Calculated properties

At the LAK on r2SCAN geometries level, an O atom (bonded to 1 In and 2 Ga; 3.75 Å from the defect) at interstitial H (charge +1; as a hydroxyl; nearest metals Ga at 2.5 Å, In at 2.8 Å, In at 2.9 Å, In at 3.0 Å and In at 3.0 Å) in a-InGaZnO4 at a low density of 4.75 g/cm³ (remark: such values missed their lab check; a learned potential made the glass; includes a lasting rearrangement of the glass) shows a quadrupole coupling C_Q of ¹⁷O of 4.60 MHz.